According to r2SCAN-D4/SMD//B3LYP-D4, the aqueous cleavage of the Ge-Ge bond of Ge(GeH3)(OH)2-GeH3 (a cluster model of germanium) by F⁻ with NH4⁺ (extra explicit H2O: 3, etchant: 1 mol/L, preassociated, mechanism: associative) (remark: this method missed its lab check; the change with temperature is unreliable; ωB97M-V's barriers for Ge and SiGe are far above those from measured etch rates) has a log10(k_Eyring/s⁻¹) per bond at 80 °C with 1 mol/L pre-associated etchant of -4.2.

At the optB88-vdW//rev-vdW-DF2 level, the reaction cyclo[CH2CH2CH2CH2CH2CH]* → cyclo[CH2CH2CH2CH2CHCH]* + H* on Si-terminated tetragonal MoSi2(112) (remark: the same calculation in rev-vdW-DF2 missed its lab check) shows a forward activation barrier from the adsorbed reactant of 1.80 eV.

According to DFT-r2SCAN, nitrogen substituting for oxygen in amorphous indium gallium zinc oxide (In:Ga:Zn = 1:2:1) (O site, originally CN = 3 with r(O–Ga) = 1.82, 1.85, 2.09 Å, E_C − E_F = 0, w.r.t. ½N2 and ½O2) (remark: a learned potential made the glass; not checked against measurements, and a related check on crystals missed; one site in one model) has a defect formation energy, q = -1 of 3.65 eV.

According to HSE06 on r2SCAN geometries, an O atom (bonded to 1 In, 1 Ga and 1 Zn; 2.44 Å from the defect) at interstitial H (charge +1; as a hydroxyl; nearest metals Zn at 2.3 Å, In at 2.6 Å, In at 2.7 Å, In at 2.9 Å and In at 2.9 Å) in amorphous phase of In-Ga-Zn-O with 2:1:1 cation stoichiometry (remark: such values missed their lab check; a learned potential made the glass) has a ¹⁷O quadrupole coupling constant (C_Q) of 5.31 MHz.

At the HISS level, a regular Al-O bond near the interface of amorphous Al2O3 on amorphous InGaZnO4 (0.1 Å into the amorphous InGaZnO4 from interface 1, total charge 0, reaction: Al-O + H2 → Al-H + H-O) (remark: one path at one site in one model; the bonds that change differ from those named; a doubtful saddle; no saddle lies above both ends; not checked against measurements) shows a forward barrier height of 1.72 eV and an activation energy of the reverse reaction of 0.00 eV.

At the DFT-PBEsol level, AlN (wurtzite, overall cation-site occupancy: Mg 12.5%, Zr 12.5%, dopants in full columns along c) (unstrained Al36Mg6Zr6N48 supercell) shows a low-frequency dielectric constant for E ⊥ c, clamped cell of 9.40 and an ε_zz (static, z ∥ c) at constant strain of 13.10.

At the DFT-r2SCAN level, Nb on Ga's site in wurtzite GaN (space group P63mc) shows a Q_Bader(Nb), q = +2 of 2.41 e, a Q_Bader(Nb), q = +1 of 2.10 e and a Q_Bader(Nb), q = 0 of 1.74 e.

According to r2SCAN-D4//ωB97X-D3(BJ), the gas-phase dissociative electron attachment e⁻ + Ga(OMe)3 → Ga(OMe)2⁻ + OCH3 (remark: not checked against measurements) has a 0 K thermochemical limit for the reaction of 1.31 eV.

According to TASK, Zn on Al's site near the interface of amorphous Al2O3 on amorphous InGaZn4O7 (0.9 Å into the amorphous Al2O3 from interface 1, at a site bonded to 4 O) (remark: one site in one model; one charge is only metastable; the glass itself may hold the carrier; the same calculation in HSE06 missed its lab check) has an E_t − E_v (0/-1), a-InGaZn4O7 of -0.26 eV.

At the PBEsol ΔSCF on r2SCAN+rVV10 geometries level, a Cl atom (in ClMoO2; bonded to Mo) of the adsorbed product of the step MoO2Cl2 → MoO2Cl* + Cl* on pristine Ir(111) (adsorbate coverage of 0.98 per nm²) (remark: its lab check passed, but had no case like this; the product may have lower forms) shows a BE(Cl 2p3/2) relative to the Fermi edge with single-line experimental calibration of 198.49 eV.

According to HSE06 on r2SCAN geometries, an O atom (bonded to 3 Ga; 3.74 Å from the defect) at interstitial H (charge -1; as a hydroxyl; nearest metals Ga at 2.3 Å, Zn at 2.8 Å, Ga at 3.0 Å, Ga at 3.1 Å and Ga at 3.1 Å) in gallium zinc oxide (amorphous, 5 Ga per 1 Zn) (remark: such values missed their lab check; a learned potential made the glass; metals trap two of the electrons, and in HSE06 such forms are almost never as stable as charge +1) has a ¹⁷O quadrupole coupling constant (C_Q) of 7.03 MHz.

According to CCSD(T)//ωB97X-D3(BJ), ScOBr → ScBr + O (gas phase) (remark: not checked against measurements; some of this molecule's thresholds have a large triples correction; a ground state's spin is unsure) has a bond dissociation energy at 0 K of 7.34 eV.

According to HSE06 on r2SCAN geometries, InAs (F-43m) with Te on 3.7% of the As sites (6.6×10²⁰ cm⁻³) (periodic array of neutral dopants, at the undoped r2SCAN+rVV10 lattice, no spin-orbit coupling) (remark: not checked against measurements) has a doping-induced valence band edge shift (aligned at the host cores) of -0.062 eV, a remaining spectral weight at the top of the valence band of 99 %, a VBM weight on Te of 2.8 %, a shift of the conduction band minimum on doping, referenced to the host atomic cores of -0.050 eV, a spectral weight P_Km(k) of the conduction band edge state of 99 % and a Te character of the CBM of 1.1 %.

According to HISS + transition-state theory with a kT/h prefactor, an N(Si)2 dangling-bond defect near the Si(001)/Si3N4 interface (1.6 Å into the amorphous Si3N4 from interface 1, total charge +1, reaction: N-H + H in a bond of the channel → bare N + H2) (remark: one path at one site in one model; not checked against measurements) has a log₁₀ of the forward reaction rate (s⁻¹) including zero-point energy at 125 °C of -20.2 and a log₁₀ of the forward reaction rate (s⁻¹) including zero-point energy at 400 °C of -6.4.

According to RPBE, a titanium atom occupying an aluminum lattice site in Al3Sc (space group Pm-3m) (remark: it's magnetic in only some functionals) has a m_loc(Ti defect), sign relative to the total moment of the cell of 0.97 Bohr magnetons.

At the HSE06 (relaxed in HSE06) level, interstitial O in amorphous In-Ga-Zn oxide (In:Ga:Zn = 3:2:1) (at a site where it rests at charge 0 as a peroxide ion, with O bonded to Ga at 1.93 Å, In at 2.28 Å, and O bonded to In at 2.25 Å) (remark: a learned potential made the glass; not checked against measurements, and a related check on crystals missed; one site in one model; includes a lasting rearrangement of the glass; a lower form of another sort isn't counted) shows a U_eff of -1.80 eV.

According to DFT (LDA), monoclinic (P21/c) ZrO2 with Ti on 6.25% of the cation sites (clamped to the polar phase's (111) plane at +1% biaxial strain, in its own lowest orientation, one quasi-random Zr30Ti2O64 cell) (remark: not checked against measurements) has a theoretical bandgap (counting any defect levels) of 3.31 eV.

According to r2SCAN+rVV10, monolayer 2H-MoSe2:V (free-standing), V on the Mo site with an adjacent vacancy of Se (remark: such values missed their lab check) has a charge-state transition level (-2/-1) referenced to the VBM of 2.10 eV, a charge-state transition level (-2/-1) under the CBM of -0.53 eV and an ε(-1/-2) vs. vacuum of -3.48 eV.

According to PBE0-D3(BJ)/SMD//B3LYP-D4, the wet-etch step in which aqueous HF2⁻ breaks the Ta-O bond of the Ta2O5 cluster model TaO(OH)2-OTaO(OH)2 (with 3 extra explicit water molecules and 1 M etchant, route where the new group first attaches to the metal) (remark: this method missed its lab check; includes the metal's uptake of water; the metal may hold too few waters; forms with a further bridge, which can be much lower, were left out) has a Gibbs energy ΔG at 25 °C of the third intermediate referenced to the separated reactants (uncleaved bond, new ligand other than water at the metal centre) of -100.6 kJ/mol and a G(product complex) − G(separated reactants) at 25 °C of -79.7 kJ/mol.

According to r2SCAN+rVV10, wurtzite AlN co-doped with Sr (4.17% of cation sites) and Ge (4.17% of cation sites) (σ = 0, monodomain, single SQS configuration, Al44Sr2Ge2N48) (remark: not checked against measurements) has an elastic constant C11 of 369 GPa, an elastic constant C12 of 135 GPa, an elastic constant C13 of 108 GPa, an elastic constant C33 of 358 GPa and an elastic constant C44 of 109 GPa.

At the r2SCAN with spin–orbit coupling level, CaPdCd (space group Pnma) (after r2SCAN structural relaxation, unit cell with b < a < c) shows a G/A (ballistic) across (001) of 0.468 ×10¹⁵ S/m², a G/A (ballistic) across (100) of 0.435 ×10¹⁵ S/m², a G/A (ballistic) across (010) of 0.462 ×10¹⁵ S/m², a G/A (ballistic) across (110) of 0.496 ×10¹⁵ S/m², a G/A (ballistic) across (101) of 0.445 ×10¹⁵ S/m² and a G/A (ballistic) across (011) of 0.485 ×10¹⁵ S/m².

At the DFT-PBEsol level, La,Gd-codoped polar orthorhombic (Pca2_1) HfO2 with La on 3.12% and Gd on 3.12% of the cation sites and compensating vacancies on 1.56% of the O sites (stress-free, one Hf30LaGdO63 SQS, monodomain, 1 = long axis, 3 = polarization direction with fluorite as the nonpolar reference) (remark: not checked against measurements) shows a piezoelectric tensor component d33 of -2.5 pm/V, a piezoelectric tensor component d31 of -2.1 pm/V, a piezoelectric tensor component d32 of -2.5 pm/V, a piezoelectric tensor component d15 of -2.5 pm/V, a piezoelectric tensor component d24 of 7.3 pm/V and a substrate-clamped piezoelectric response d33,f along c of -3.98 pm/V.

According to RPBE//rev-vdW-DF2, RuHCl(CO)3_ads → RuCl(CO)3_ads + H_ads on aluminum-terminated RuAl(100) (remark: this method puts whole depositions too far uphill) has a reaction energy E_rxn, non-interacting separate adsorbates of 0.15 eV.

At the LAK on r2SCAN geometries level, an O atom (bonded to 4 In at 2.13 to 2.24 Å) in indium zinc oxide (amorphous, 2 In per 1 Zn) (non-defective cell, melt-quench realization 2) (remark: such values missed their lab check; a learned potential made the glass) shows a ¹⁷O quadrupole coupling constant (C_Q) of 2.06 MHz.